Computed values

NiAs-type TiSe (P63/mmc), (11-20) surface, 10.1 Å film | DFT-LDA | work function: 4.19 eV
triclinic Mg₃Cd₃Se₄Te₂ (P1, triclinic), neutral v_{Te} (next to 2 Cd and 2 Mg), 24-atom simulation cell, with respect to the elemental phases | PET-OMat-S (machine-learned potential) | formation energy E_f: 2.33 eV
orthorhombic Mo₄C₃Si (Pmm2, orthorhombic) | r2SCAN+SOC | DOS within ~0.4 eV of EF: 0.348 states/eV per atom
monoclinic ordered AlP₀.₈Sb₀.₂ (Cm, monoclinic), Zn_{Al} (site 5 of 5), on 1 of 25 sublattice sites | DFT (r2SCAN) | unit cell dimension a: 13.19 Å | cell length b: 3.913 Å | c: 9.762 Å | average distance from the impurity site to the 4 nearest atoms: 2.479 Å | change in cell volume per atom: -0.367 %
tetragonal ReGaSi (P4/nmm, tetragonal), (110)-oriented surface, d_slab = 9.0 Å | mTASK | work function: 3.86 eV
PtBiSb (P213), (001) surface, 6.6 Å film | GAM | work function: 4.19 eV
delta-AuSn (P6₃/mmc, hexagonal) | DFT-LDA | DOS within ~0.4 eV of EF: 0.333 states/eV per atom
TiNb2Ru3 (P4/mmm) | HISS | DOS within ~0.2 eV of EF: 0.693 states/eV per atom
Pd3Te4 (C2/m) | DFT (PBEsol) | Debye temperature derived from elastic moduli: 206.6 K
rhombohedral HfNb₄MoN₆ (R3, rhombohedral), Bi_{Hf}, on 1 of 4 sublattice sites | hybrid DFT (HSE06) | substitution energy: 8.58 eV
TaWMo2 (P4/mmm), (110) surface, 9.0 Å film | r2SCAN+SOC | work function: 4.68 eV
tetragonal Y₃AgPd₈Bi₄ (I4/mmm, tetragonal) | DFT (r2SCAN) | cell volume per atom: 20.5 Å^3/atom
hexagonal Ca₃IrAl₃Si₂ (P6̄2m, hexagonal), (101̄0)-oriented surface, d_slab = 17.8 Å | hybrid DFT (HSE06) (remark: doubtful: it includes the strain energy of another functional's geometry) | specific surface energy: 1.07 J/m2
Pd₄Au₃, film with its surfaces parallel to the (001) planes, thickness ≈ 10 Å, indexed as {110} in the underlying cubic cell, Pt substituted for the outermost Pd | DFT-LDA | calculated band gap: 0.00 eV
Nb6WRh (I4/mmm), neutral Rh-on-Nb antisite (8-fold site), 32-atom cell | DFT (PBEsol) | DOS within ~0.4 eV of EF: 0.806 states/eV per atom
VW (Fd-3m) | MACE-MPA-0 (machine-learned potential) | cell volume per atom: 15.0 Å^3/atom